Simulation summary

Calculations on the Lu-Pd-Al compound LuPdAl in No. 189 with r2SCAN, from the optical spectrum yield a conduction-electron plasma energy of 4.75 eV.